PbLa7Cu16O32 (space group P1) by HSE -> average volume per atom 11.8 Å^3/atom
Ca4RuO6 (space group R-3c) by r²SCAN -> average volume per atom 12.7 Å^3/atom
Ti3B4C2 (space group R-3m) by r²SCAN -> average volume per atom 9.2 Å^3/atom
KHf2Ta3N6 (space group P-6m2) by r²SCAN -> average volume per atom 11.9 Å^3/atom
Ca3Ni2O6 (space group R-3c) by r2SCAN+U+rVV10 -> average volume per atom 11.1 Å^3/atom
RbScTe2 (space group R-3m), without spin polarization by r2SCAN+rVV10 -> average volume per atom 33.8 Å^3/atom
W2Tc2O13 (space group P-1) by r2SCAN+rVV10 -> average volume per atom 12.4 Å^3/atom
NaPb3SnV3O12 (space group P-3) by HSE -> average volume per atom 16.6 Å^3/atom
Rb3Lu2Sc7Te12 (space group C2/m) by r2SCAN+rVV10 -> average volume per atom 30.0 Å^3/atom
La2Hf3 (space group Cmcm) by r²SCAN -> average volume per atom 28.8 Å^3/atom
ScFePd2 (space group I4/mmm) by r²SCAN -> average volume per atom 15.8 Å^3/atom
ordered LiMg0.5Cd0.5TeBr (space group Pmc21) by r²SCAN -> average volume per atom 30.5 Å^3/atom
CaSn3F12 (space group P21) by r²SCAN -> average volume per atom 16.9 Å^3/atom
NaBiS2 (space group I41/amd) by r2SCAN+rVV10 -> average volume per atom 23.0 Å^3/atom
Ba2Sr(O2)3 (space group I4/mmm) by r2SCAN+rVV10 -> average volume per atom 15.5 Å^3/atom
SrNi2Ge2 (space group I4/mmm) by GGA-PBEsol -> average volume per atom 17.3 Å^3/atom
ordered Cd0.5Zn0.5Se0.5S0.5 (space group Pmn21) by r²SCAN -> average volume per atom 24.0 Å^3/atom
TlBa6Lu2Ta3O18 (space group P-3) by r²SCAN -> average volume per atom 14.8 Å^3/atom
CuScTi10O22 (space group C2/m) by r2SCAN+U -> average volume per atom 11.9 Å^3/atom
Zr4Ti5N10 (space group C2/m), without spin polarization by r²SCAN -> average volume per atom 11.0 Å^3/atom
LaYTi2S6 (space group P21/m) by r²SCAN -> average volume per atom 20.9 Å^3/atom
Ca3PbS4 (space group C2/m) by r²SCAN -> average volume per atom 24.1 Å^3/atom
CrRh2 (space group P63/mmc) by r²SCAN -> average volume per atom 13.5 Å^3/atom
YPd2 (space group I4/mmm) by r²SCAN -> average volume per atom 19.4 Å^3/atom